adsorbate-free Ni(111) surface, ordered monolayer of the thiol C12H23F3S (R-SH → RS* + ½ H2, R = 12,12,12-trifluorododecyl), 3.21 molecules per nm², 1 per cell
functional: BEEF-vdW on rev-vdW-DF2 geometries
remark: this kind of calculation missed its lab check; such changes were mostly too negative
overlayer-induced change in work function ΔW: -0.86 eV

unpassivated (110) face of rutile-structured SnO₂, ordered monolayer of the thiol C11H24S (R-SH → RS* + H*, R = undecyl, H* on a surface anion), 2.33 molecules per nm², 1 per cell
functional: rev-vdW-DF2
remark: this kind of calculation missed its lab check; sensitive to the slab's thickness; such changes were mostly too negative
Φ_coated − Φ_uncoated (step in E_vac at zero band bending): -1.16 eV